Calculated properties

Ca2MnIr4P3 (P-4m2) was studied in DFT (LDA) (remark: not the ground state), where its near-Fermi-level density of states (DOS, window half-width ≈ 0.4 eV) equals 0.568 states/eV per atom, its spin polarization P close to the Fermi level equals -2.37 % and its largest local spin magnetic moment μ_spin equals 2.557 Bohr magnetons.

Rh3Cu3S8 (R-3m, #166) was studied in r²SCAN+D3(BJ)-ATM, where its near-Fermi-level density of states (DOS, window half-width ≈ 0.4 eV) equals 0.623 states/eV per atom.

Within DFT (r2SCAN), a Si-on-Ga substitution (Si(Ga)) in Mo2Ga2C (P63/mmc, #194) (1/16 substitution) is found to have a near-Fermi-level density of states (DOS, window half-width ≈ 0.4 eV) of 0.381 states/eV per atom.

Within hybrid DFT (HSE06), a N-on-O substitution (N(O)) in LaNbPO (P4/nmm, #129) (1/8 substitution) is found to have a near-Fermi-level density of states (DOS, window half-width ≈ 0.4 eV) of 0.307 states/eV per atom.

Ag5Al (Cmmm, #65) was studied in r²SCAN+rVV10, where its near-Fermi-level density of states (DOS, window half-width ≈ 0.4 eV) equals 0.290 states/eV per atom.

MnPd4CuNi3 (Fmm2, #42) was studied in DFT-PBEsol (remark: doubtful: the average over energy may be far from the value at the Fermi level itself, and can even change the other way), where its near-Fermi-level density of states (DOS, window half-width ≈ 0.4 eV) equals 1.237 states/eV per atom and its spin polarization P close to the Fermi level equals -16.88 %.

Within DFT (r2SCAN), a Cl-on-S substitution (Cl(S)) (site 2 of 4) in ZrSn3S6Te2 (Cm, #8) (1/12 substitution) is found to have a near-Fermi-level density of states (DOS, window half-width ≈ 0.4 eV) of 0.224 states/eV per atom.

RhPtNiAl3 (P4mm, #99) was studied in DFT (r2SCAN), where its near-Fermi-level density of states (DOS, window half-width ≈ 0.4 eV) equals 0.366 states/eV per atom.

Within DFT-PBEsol, neutral interstitial Kr (Kr(i)) in ZrPd12Bi3 (P4/mmm, #123) (calculated in a cell of 32 atoms) (remark: doubtful: the average over energy may be far from the value at the Fermi level itself, and can even change the other way) is found to have a near-Fermi-level density of states (DOS, window half-width ≈ 0.4 eV) of 0.434 states/eV per atom.

Within HSEsol, LaZr2Ga2 (I4/mmm, #139) is found to have a near-Fermi-level density of states (DOS, window half-width ≈ 0.4 eV) of 0.910 states/eV per atom.

A neutral vacant Pt site (Va(Pt)) in Y5Pt2Ag (I4/mcm, #140) (calculated in a cell of 32 atoms) was studied in DFT (r2SCAN), where its near-Fermi-level density of states (DOS, window half-width ≈ 0.4 eV) equals 1.014 states/eV per atom.

Within r²SCAN-L, MgGa3 (Pm-3m) (remark: doubtful) is found to have a near-Fermi-level density of states (DOS, window half-width ≈ 0.4 eV) of 0.411 states/eV per atom.

Within hybrid DFT (HSE06), a neutral vanadium-on-Ni antisite defect (site 3 of 3) in V3Ni5 (Pbam, #55) (calculated in a cell of 32 atoms) is found to have a near-Fermi-level density of states (DOS, window half-width ≈ 0.4 eV) of 0.662 states/eV per atom.

Within GAM, HfPdCu (P4/nmm, #129) is found to have a near-Fermi-level density of states (DOS, window half-width ≈ 0.4 eV) of 0.436 states/eV per atom.

A neutral vacant O site (Va(O)) (next to 2 Rh and 1 Te) in MnRh2TeO8 (P2/m, #10) (calculated in a cell of 24 atoms) was studied in DFT-PBEsol, where its near-Fermi-level density of states (DOS, window half-width ≈ 0.4 eV) equals 0.463 states/eV per atom, its spin polarization P close to the Fermi level equals 9.79 %, its net spin magnetization integrated over the cell equals 4.277 Bohr magnetons and its largest local spin magnetic moment μ_spin equals 2.153 Bohr magnetons.

A neutral Cu vacancy (next to 10 Cu) in CaCu11Si (P-1) (26-atom cell) was studied in hybrid DFT (HSE06), where its near-Fermi-level density of states (DOS, window half-width ≈ 0.4 eV) equals 0.245 states/eV per atom.

A neutral vacant Hf site (Va(Hf)) in Hf2CSi (P63/mmc, #194) (calculated in a cell of 32 atoms) was studied in hybrid DFT (HSE06), where its near-Fermi-level density of states (DOS, window half-width ≈ 0.4 eV) equals 0.245 states/eV per atom.

Within r²SCAN+D3(BJ), an As-on-Te substitution (As(Te)) (site 2 of 4) in W3VS4Te4 (P3m1, #156) (1/16 substitution) is found to have a near-Fermi-level density of states (DOS, window half-width ≈ 0.4 eV) of 0.174 states/eV per atom, a spin polarization P close to the Fermi level of -26.24 %, a net spin magnetization integrated over the cell of 4.755 Bohr magnetons and a largest local spin magnetic moment μ_spin of 1.157 Bohr magnetons.

Ba substituting for La in La2Ni2Au (Cmmm) (12.5% Ba) was studied in hybrid DFT (HSE06), where its near-Fermi-level density of states (DOS, window half-width ≈ 0.4 eV) equals 0.551 states/eV per atom.

Cd substituting for Zn (next to 2 Au, 6 Mg and 2 Zn) in Mg3Au2Zn4 (C2/m) (1 in 16) was studied in DFT (LDA), where its near-Fermi-level density of states (DOS, window half-width ≈ 0.4 eV) equals 0.257 states/eV per atom.

Fe2CoPt5Ni4 (P1) was studied in hybrid DFT (HSE06), where its near-Fermi-level density of states (DOS, window half-width ≈ 0.4 eV) equals 0.314 states/eV per atom, its spin polarization P close to the Fermi level equals -27.22 % and its largest local spin magnetic moment μ_spin equals 3.612 Bohr magnetons.

A Fe-on-Cu substitution (Fe(Cu)) in ScCoCuSn (F-43m, #216) (1/8 substitution) was studied in DFT (r2SCAN), where its near-Fermi-level density of states (DOS, window half-width ≈ 0.4 eV) equals 0.643 states/eV per atom.

Within hybrid DFT (HSE06), a Bi-on-Sn substitution (Bi(Sn)) in CaNi4Sn2 (I4/mcm, #140) (1/8 substitution) is found to have a near-Fermi-level density of states (DOS, window half-width ≈ 0.4 eV) of 0.398 states/eV per atom.

AgAl (P21/m, #11) was studied in DFT-PBEsol, where its near-Fermi-level density of states (DOS, window half-width ≈ 0.4 eV) equals 0.231 states/eV per atom.